Calculated properties

CeNiAlSi3 (Cmcm) / DFT (PBEsol) / energy of formation: -0.55 eV/atom
C₇H₁₀O₅ (No. 1) / rVV10 (remark: doubtful) / mean electron mass: 3.84 m_e
La₂Ag₃Au (No. 25) / SevenNet-0 (machine-learned potential) / bulk modulus: 61 GPa
ludlockite PbFe₄As₁₀O₂₂, (001) biaxial strain, ε = +1% / DFT-LDA (remark: not the ground state) / net moment: 0.45 μB/atom
Sr4Zr3TiO12 (P4/mmm), at 2 GPa / hybrid DFT (HSE06) / theoretical band gap: 3.29 eV
hexagonal ZnSe, uniaxial [11̄00] strain of -2.25%, laterally clamped / GLLB-SC / theoretical smallest direct gap: 2.243 eV; vs measured: unstrained ZnSe (wurtzite, P63mc): band gap = 2.8 eV (300 K, direct)
Os₂PO₅ (No. 141), -3% uniaxial deformation along [001] / BLYP / density of states within about 0.4 eV of the Fermi level: 0.144 states/eV per atom
AlB2-type CrB₂ (No. 191), +3% biaxial strain in (0001), no Poisson relaxation / DFT-LDA (remark: without LO-TO splitting) / top optical phonon: 834 cm-1
Mn₃Se₄ (No. 227), using the Ni₃Se₄ cell parameters / optB86b-vdW / net moment: 1.15 μB/atom
Ba₂MgF₆ (No. 139) / PET-MAD-S 1.6 (machine-learned potential) / volume: 14.7 Å³/atom
Rh2Mg3 (P-3m1) / DFT (r2SCAN) / energy of formation: -0.29 eV/atom
SrLa₂RuO₆ (No. 148) / SevenNet-l3i5 (machine-learned potential) / volume: 15.4 Å³/atom